Simulation summary

Crystal  Space group  Case  Functional  Remark  Result
CuSrO2  Cmcm, no. 63  copper-site tungsten, W doping level: 12.5%  LDA  -  electronic DOS in a window of about ±0.4 eV centered on the Fermi energy 0.216 states/eV per atom
K2CsAt3  P-3m1, no. 164  -  HSE  -  calculated energy gap 3.87 eV
GaMn2W (1 1 0)  Fm-3m, no. 225  8.3 Å slab  LDA  -  electronic DOS in a window of about ±0.2 eV centered on the Fermi energy 0.831 states/eV per atom; spin polarization near the Fermi level -24.51 %; maximum spin magnetic moment on a single atom 1.738 μB
Al2InBP4  Pm, no. 6  neutral vacant aluminum site (site 1 of 2), 32 atoms/cell  r²SCAN  -  mean outward displacement of first-shell atoms from the defect site -0.264 angstrom; largest host-atom relaxation distance 0.688 angstrom
Mo2STe3  Pmn2_1, no. 31  atomically thin sheet, number of layers: 1  mTASK  doubtful  direction-averaged hole mass mh (harmonic mean) 1.062 m_e
Sn2CuPt9  P4/mmm, no. 123  neutral copper-on-platinum antisite defect (site 3 of 4), 24 atoms/cell  HSE  -  electronic DOS in a window of about ±0.4 eV centered on the Fermi energy 0.492 states/eV per atom
Ir2LaMg4  P4_2/mnm, no. 136  -  vdW-DF  doubtful: it includes the strain energy of another functional's geometry  formation enthalpy -0.50 eV per atom
Ga3InP3Sb  Pmm2, no. 25  neutral vacant indium site, 32-atom cell, chemical potentials of the pure elements  TM  doubtful: it includes the strain energy of another functional's geometry  formation energy 1.28 eV
RhNb4Ta3 (1 1 0)  P4/mmm, no. 123  4.6 Å slab  r²SCAN  -  work function φ 4.38 eV
Mo2Sn2S5Se3  Cm, no. 8  atomically thin sheet, N = 2 layers  r2SCAN+D3(BJ)-ATM  -  cleavage energy 0.30 J m-2
TiMnTe4  P-3m1  Nb substituting for Ti, 1 in 4  HSE  -  maximum spin magnetic moment on a single atom 3.961 μB
ZrY2CaAs4  P2/m, no. 10  -  r²SCAN  -  cell parameter a 6.996 angstrom; unit-cell parameter b 4.057 angstrom; lattice constant c 7.072 angstrom
Rh2ZrHf3  P4mm, no. 99  zirconium-site niobium, 1 of 4 replaced  GGA-PBEsol  -  ΔE_sub 0.40 eV
Zr3Co2PtAl3  P-62m  -  GGA-PBEsol  -  electronic DOS in a window of about ±0.4 eV centered on the Fermi energy 0.603 states/eV per atom
SnPb5SeS5  Pm, no. 6  -  GGA-PBEsol  -  formation enthalpy -0.53 eV per atom
CuCsBr3  C222_1, no. 20  neutral vacant copper site, 40 atoms/cell  r2SCAN+D3(BJ)  -  maximum spin magnetic moment on a single atom 0.498 μB
rock-salt CrN  -  chromium-site gold, 1 of 16 replaced  HSE  not the ground state; doubtful: the cell isn't fully relaxed  electronic DOS in a window of about ±0.4 eV centered on the Fermi energy 0.036 states/eV per atom; spin polarization near the Fermi level 16.06 %; net magnetic moment of the simulation cell (spin only) 46.99 μB; maximum spin magnetic moment on a single atom 2.689 μB
tetragonal Cr2B  -  boron-site gallium, 1 of 8 replaced  HSE  -  electronic DOS in a window of about ±0.4 eV centered on the Fermi energy 0.472 states/eV per atom
Al2RhTa (1 1 0)  P4/mmm, no. 123  8.3 Å slab  HSE  -  electronic DOS in a window of about ±0.2 eV centered on the Fermi energy 0.435 states/eV per atom
Ni4TiMg3 (1 1 0)  P4/mmm, no. 123  4.2 Å slab  HSE  -  work function φ 3.57 eV
Ni3Pd3Co2  Cm, no. 8  neutral nickel-on-palladium antisite defect (next to 4 Co, 5 Ni and 3 Pd), 24-atom cell, chemical potentials of the pure elements  PET-OMat-S (machine-learned potential)  -  formation energy 0.00 eV
AgKCO3  Ibca, no. 73  oxygen-site nitrogen (4-fold site), 1 of 12 replaced  SevenNet-0+D3(BJ) (machine-learned potential)  -  ΔE_sub 3.61 eV
Ni2Co5Mn3 (1 1 0)  P4/mmm, no. 123  3.4 Å slab  r²SCAN  not the ground state  total magnetic moment per atom 2.27 μB/atom
Ta2Se  P4/nmm, no. 129  tantalum-site germanium (13-fold site), 1 of 16 replaced  r2SCAN+D3(BJ)  -  cell parameter a 3.379 angstrom; lattice constant c 9.917 angstrom; average distance from the dopant site to its 13 nearest neighbors 2.997 angstrom; relative change in volume per atom 0.943 %
Ga3Sc2YN6  C2/m, no. 12  gallium-site aluminum (site 1 of 2), 1 of 9 replaced  GGA-PBEsol  -  calculated largest energy gap near the Fermi level 1.323 eV; calculated energy of the lowest unoccupied state relative to the highest occupied state 1.323 eV
ilmenite-type LiNbO3  R-3  Co substituting for Li, 12.5% Co  r²SCAN  -  cell parameter a 5.212 angstrom; lattice constant c 14.14 angstrom; average distance from the dopant site to its 6 nearest neighbors 2.150 angstrom; relative change in volume per atom -0.472 %
In2PSb  -  (110)-oriented slab, thickness ≈ 9 Å, N substituted for the outermost P  HISS  -  EA 4.02 eV
Th2S3-type Ti2O3  Pnma, no. 62  titanium-site lead (site 2 of 2), 1 of 16 replaced  GGA-PBEsol  doubtful  net magnetic moment of the simulation cell (spin only) 0.176 μB; maximum spin magnetic moment on a single atom 0.055 μB
Cr3Si-type PtTi3  -  platinum-site tungsten, 1 of 8 replaced  HSE  doubtful: it includes the strain energy of another functional's geometry  ΔE_sub 3.61 eV
Cu2Pt2Co (11-20)  R3m, no. 160  4.0 Å slab  PBEsol+DMFT  -  maximum dynamically screened moment of a d shell in the paramagnetic state 1.724 μB; highest instantaneous on-site magnetic moment of the d electrons 1.924 μB; quasi-particle mass in units of the bare band mass 3.473
Ca4SrO5 (0 1 0)  C2/m, no. 12  5.1 Å slab  r2SCAN+D3(BJ)-ATM  -  surface energy 1.87 J m-2
AlGa4Pd3Y2  P-4m2, no. 115  neutral aluminum-on-gallium antisite defect (site 1 of 3), 30 atoms/cell  rSCAN  -  electronic DOS in a window of about ±0.4 eV centered on the Fermi energy 0.470 states/eV per atom